Simulation summary

compound, space group, system, functional, remark, surface formation energy [J/m2]
F2LaO2Y (01-12) surface, No. 160, -, DFT (r2SCAN), -, 0.67
MgP2Sn (100) surface, No. 33, -, DFT (r2SCAN), -, 0.74
Nd2Os3Si9Sr (31-1) surface, No. 8, -, DFT (r2SCAN), -, 1.45
Br2Cl4K2PbSn (11-2) surface, No. 14, -, r2SCAN+rVV10, perhaps lowered by a distortion, 0.21
Pb2MgZn7Sn2O8, Cm, (100) surface, DFT (r2SCAN), -, 0.20
LiMnPd14S16 (011) surface, No. 5, -, DFT (r2SCAN), -, 0.80
wurtz-stannite CdLi2S4Si (230) surface, -, -, DFT (r2SCAN), -, 0.36
Cd9GeIn14S32 (100) surface, No. 12, -, DFT (r2SCAN), -, 0.58
LaTi6N9, P-31m, (11-22) surface, DFT (r2SCAN), -, 1.22
Na2W3S4, R-3, (10-11) surface, DFT (r2SCAN), perhaps lowered by a distortion, 0.70
BAs, R-3m, (01-12) surface, r2SCAN+rVV10, -, 1.40
AuN2Re (10-11) surface, No. 194, -, DFT (PBEsol), -, 2.23
BaCMg (001) surface, No. 129, -, DFT (r2SCAN), -, 0.15
CaNd3Ru4O12, Pm, (001) surface, DFT (r2SCAN), -, 1.47
Ca2O6SbV (130) surface, No. 36, -, DFT (r2SCAN), -, 0.47
Hf2W3Al, P63/mmc, (11-20) surface, DFT (r2SCAN), -, 2.71
B8Ba24IrO24P7 (10-13) surface, No. 156, -, DFT (r2SCAN), may be polar, 0.67
B2O6Te (010) surface, No. 14, -, r2SCAN+D4, -, 0.80
ZnPdO2, P42/mmc, (102) surface, DFT (r2SCAN), -, 1.25
Be8PbGe7P16, P-4, (101) surface, DFT (r2SCAN), may be polar, 1.11
IrNb7O40ReTa7 (001) surface, No. 8, -, DFT (r2SCAN), may be polar, 0.93
CdHg3K4Rb4Te4 (101) surface, No. 99, -, r2SCAN+rVV10, -, 0.31
Al3La2O9Sr (101) surface, No. 123, -, DFT (r2SCAN), -, 1.31
Ti15S28, P312, (0001) surface, r2SCAN+rVV10, -, 0.15